At the r2SCAN+rVV10 level, the reaction La-O + H2S → La-SH + H-O of one molecule with one La-O bond in amorphous La2Si2O7 (at one 2.41 Å bond picked for a low transition state, with the attacked La bonded to 7 O, and the leaving O to 1 Si and 2 La at angles of 97° and 121° to the bond, in the product) (remark: a learned potential made the glass; other bonds change too; the attacked bond doesn't fully break) shows a q_Bader(attacked La) of 2.23 e, a Bader effective charge of the departing O atom of -1.48 e, a net Bader charge on the reacting molecule's S of -0.61 e and a Bader charge of the transferred hydrogen of 0.60 e.